We ran DFT (r2SCAN) on MgCuSi [P4/nmm] and found that its computed band gap is 0.00 eV.

We ran r2SCAN+rVV10 on Pb$_2$TlCl$_2$F$_5$ [#160] and found that its density is 7.41 g/cm³ and its cohesive energy is 3.49 eV/atom.

We ran DFT (r2SCAN) on Si: silicon with 2 Na and 1 H added, and 1 Si removed, in charge state −1, structure cd41a6 and found that its energy from the start is 0.30 eV.

When RuVSb [#107] is calculated with r2SCAN+rVV10, the density is 8.08 g/cm³, the cohesive energy is 4.91 eV/atom and the states at Fermi level is 0.788 per eV per atom.

We ran PBEsol on HfO2: monoclinic HfO2 with 1 F and 2 H added, and 1 O removed, in charge state +1, structure 362082 and found that its energy from the start is -0.62 eV.

When a (111) slab of PtTa [#63] is calculated with DFT (PBE), the work function is 4.59 eV.

When AlIn$_3$Sb$_4$ (strain: −2%) is calculated with golden rule with model ε(q) on k·p from HSE with spin-orbit coupling, exact exchange interpolated by composition, the log10 of the direct hole Auger coefficient Cp is -28.54 cm⁶/s.

We ran DFT (PBEsol) on HfN on 2.2 nm HfO2 and 0.7 nm SiO2, oxygen plane with 3 C and found that its work of separation is 9.24 J/m².